Calculations on TlIn4Cl5 (space group I4/m) with DFT (r2SCAN) yield a r2SCAN gap without the coupling of 1.57 eV.
Calculations on CsCl4F (space group C2/m) with r2SCAN+rVV10 yield an electron density of states mass of 8.1 m_e, an effective density of conduction states at 300 K of 5.8e+20 per cm³, a distance to the next conduction band of 1.56 eV, a hole mass of 4.1 m_e, a hole density of states mass of 8.4 m_e and an effective density of valence states at 300 K of 6.1e+20 per cm³.
With r2SCAN+U, we obtain for SrFe₄Cm₃O₁₂ (space group Pm, No. 6) a calculated band gap of 0.00 eV.
Calculations on the Pd-Sn compound PdSn (space group P6₃/mmc, No. 194) with DFT (r2SCAN) yield a field gradient Vzz (Pd) of -7.21 ×10²¹ V/m², a field gradient's asymmetry (Pd) of 0.00, a quadrupole coupling size (Pd) of 115 MHz, a highest NQR line (Pd) of 34.5 MHz, a field gradient Vzz (Sn) of 6.97 ×10²¹ V/m² and a field gradient's asymmetry (Sn) of 0.00.